With HSE06 on r2SCAN+rVV10 geometries, we obtain for antipolar Pbca-Hf$_{0.5}$Zr$_{0.5}$O$_2$ with 6.25% of the host cations replaced by scandium and 6.25% by phosphorus (no applied stress, one SQS realization with cell contents Hf$_{14}$Zr$_{14}$Sc$_2$P$_2$O$_{64}$) (remark: not checked against measurements) an energy referenced to the polar Pca21 structure of 14.4 meV per formula unit.
Calculations on tetragonal (P42/nmc) HfO2 with Na on 6.25% of the cation sites and compensating vacancies on 4.69% of the O sites (stress-free, one quasi-random Hf30Na2O61 cell) with r²SCAN (remark: the same calculation in r2SCAN+rVV10 missed its lab check; the tetragonal cell is distorted, and is tetragonal only on average) yield an energy referenced to the polar Pca21 structure of -40.0 meV per formula unit.